Calculated properties

| formula | system | method | remark | activation energy of the vacancy hop relative to that of Hf itself (difference in barriers minus vacancy binding) [eV] |
|---|---|---|---|---|
| Pd substituted at the Hf position in non-crystalline Hf₄₁Si₁₁N₄₈ | averaged over sites | PBEsol on r2SCAN geometries | not checked against measurements; a learned potential made the glass; other atoms move most in some hops; some hops don't start from their lowest state; only 1 site gave a value; sites were chosen for an easy hop of the host's atom | -0.29 |